According to rev-vdW-DF2, a (010) slab of zirconium titanium niobium nitride (ZrTiNbN3) (space group Imm2, orthorhombic) (6.6 Å thick film) (remark: doubtful: it includes the strain energy of another functional's geometry) has a surface energy of 1.65 J/m².
At the DFT (PBEsol) level, a (010) slab of ordered Hf0.5Zr0.5In (space group P21/m, monoclinic) (10.2 Å thick film) shows a surface energy of 1.45 J/m².
According to DFT (PBE), PdCoNi5AgIn4 (space group Pmm2) has a density of 8.371 g/cm³, a mean distance to the nearest neighbour of 2.571 Å, a lattice constant a of 4.439 Å, a lattice constant b of 5.158 Å, a lattice constant c of 8.889 Å and a mean distance from Ni to its 10 nearest neighbours of 2.607 Å.
At the PW91 level, a substitutional Zn impurity at the As site (Zn_As) (next to 3 As, 2 Hf and 3 Mo) in hafnium molybdenum arsenide (HfMoAs4) (space group Cm, monoclinic) (site fraction 1/24) shows a calculated gap between filled and empty levels of 0.000 eV.
At the PET-OMat-S (machine-learned potential) level, neutral antisite Pb on the Se sublattice (Pb_Se) in ordered PbS0.5Se0.5 (space group R-3m, rhombohedral) (28-atom supercell, referenced to the pure elements) shows a formation energy of 2.87 eV.
According to DFT (PBE), the (100) surface of ZnSiO3 (space group C2/m) (14.9 Å film) has an electron affinity of 5.00 eV.
According to WC, TiFe (space group Pm-3m) has a density of states within about 0.2 eV of the Fermi level of 0.301 states/eV per atom and a mean Fermi velocity of 3.970 10⁵ m/s.
At the r2SCAN+D3(BJ) level, ordered HfSe1.75Te0.25 (space group Pm, monoclinic) shows a lattice constant a of 6.525 Å, a lattice constant b of 3.779 Å, a lattice constant c of 12.62 Å and a β of the conventional cell of 90.12 °.
At the PET-OMAD-S (machine-learned potential) level, a (001) slab of anatase-type zirconium oxide (space group I41/amd, tetragonal) (8.0 Å thick film) shows a surface energy of 1.21 J/m². When ZrO2 (monoclinic, P21/c) is measured, the mean surface energy is 2.9 J/m² (surface enthalpy, hydrated surface, averaged over facets, calorimetry on nanoparticles).
According to DFT (PBEsol), a (10-10) slab of intermetallic Li5Mg (space group P-62m, hexagonal) (4.6 Å thick film) has a mean distance to the nearest neighbour of 2.980 Å, a distance between the film's outermost nuclei of 3.248 Å and a shortest distance between two atoms of 2.972 Å.
At the DFT (PBEsol) level, lanthanum lutetium zirconium oxide (LaLu3Zr4O14) (space group R-3m, rhombohedral) shows a density of 7.290 g/cm³, a mean distance to the nearest neighbour of 2.123 Å, a lattice constant a of 7.397 Å, a lattice constant c of 18.07 Å, a mean distance from La to its 8 nearest neighbours of 2.490 Å and a mean distance from Lu to its 8 nearest neighbours of 2.414 Å.
At the DFT-LDA level, a neutral H interstitial defect (H_i) in rock-salt lead(II) selenide (32-atom host supercell) shows a calculated gap between filled and empty levels of 0.000 eV.
According to DFT (PBEsol), C substituting for N (site 6 of 6) in InAl5N6 (space group P3m1) (1 in 24) has a substitution energy of 3.56 eV.
According to DFT (PBE), the (0001) surface of CaMg2Sb2 (space group P-3m1) (7.6 Å film) has a mean distance to the nearest neighbour of 2.885 Å, a distance between the film's outermost nuclei of 5.091 Å and a shortest distance between two atoms of 2.771 Å.
According to WC, a thin film exposing the (111) face of intermetallic Pt3Zn (film thickness ~9 Å) has a density of states within about 0.2 eV of the Fermi level of 0.951 states/eV per atom.
At the HSE06@PBE level, a (110) slab of CsCl-type caesium bromide (9.0 Å thick film) shows an ionization energy of 6.01 eV. As measured, CsBr (Pm-3m) has an ionisation energy of 7.29 eV (photoelectric threshold).
According to r2SCAN meta-GGA, a neutral Si monovacancy (V_Si) (site 2 of 4) in titanium iridium silicide (Ti3IrSi4) (space group Pm, monoclinic) (32-atom supercell, referenced to the pure elements) has a formation energy of 1.15 eV.
At the DFT (PBE) level, Cd2HgS2Se (space group P3m1) shows a lattice constant a of 4.275 Å and a lattice constant c of 10.46 Å.
According to WC, a (11-20) slab of rhombohedral elemental bismuth (space group R-3m, rhombohedral) (13.7 Å thick film) has a surface energy of 0.52 J/m². Experimentally, Bi (phase not stated) has a mean surface energy of 0.55 J/m² (523 K, approximate value).
According to PET-OMat-S+D3(BJ) (machine-learned potential), ordered Sn0.5Si0.5SSe (space group Pm, monoclinic) has a volume of 22.3 Å³ per atom.
At the r2SCAN meta-GGA level, intermetallic MnCoPd6 (space group P4/mmm, tetragonal) shows a density of states within about 0.4 eV of the Fermi level of 0.738 states/eV per atom, a spin polarisation near the Fermi level of -30.46 % and a largest spin moment on one atom of 4.068 μB.
According to WC, a (110) slab of B2 NiMn (12.2 Å thick film) (remark: doubtful: it includes the strain energy of another functional's geometry) has a surface energy of 2.24 J/m².
According to PET-MAD-S 1.6 (machine-learned potential), InGa3As2Sb2 (space group P3m1) has a bulk modulus of 52 GPa.
At the DFT (PBEsol) level, the (11-20) surface of HfVN2 (space group P-6m2) (7.3 Å film) shows a density of states within about 0.2 eV of the Fermi level of 0.661 states/eV per atom.
At the r2SCAN meta-GGA level, Si substituting for B in BPS4 (space group I-4) (1 in 5) shows a lattice constant a of 5.363 Å, a lattice constant c of 8.175 Å, a mean distance from the doped site to its 4 nearest neighbours of 2.125 Å and a change in volume per atom of 2.794 %.
According to HSE06 hybrid DFT, Cd3Hg3Se2STe3 (space group Cm, monoclinic) has a calculated widest gap near the Fermi level of 0.225 eV and a calculated gap between filled and empty levels of 0.225 eV.
According to MACE-MPA-0 (machine-learned potential), GeHfSn2O8 (space group P-4m2, tetragonal) has a volume of 27.7 Å³ per atom.
At the HSE06 hybrid DFT level, a substitutional In impurity at the Sn site (In_Sn) in a sheet of SnO2 (stannic oxide) (doped with 25% indium) shows an ionization energy of 8.83 eV.
At the DFT (PBEsol) level, the (110) surface of chalcopyrite AgAlSe2 (space group I-42d) (6.4 Å film) (remark: doubtful: it includes the strain energy of another functional's geometry) shows a surface energy of 0.38 J/m².
According to DFT (PBEsol), a substitutional Bi impurity at the Hg site (Bi_Hg) (site 1 of 4) in ordered HgSe0.75Te0.25 (space group P3m1, trigonal) (site fraction 1/16) has a substitution energy of 0.74 eV.
At the PBEsol+D3(BJ) level, Bi substituting for Se (3-fold site) in Sb4Se3Te3 (space group P-1) (1 in 9) shows a calculated gap between filled and empty levels of 0.000 eV.
According to DFT (PBE), a (110) slab of GeCo (space group Pm-3m, cubic) (8.3 Å thick film) has a work function of 4.61 eV.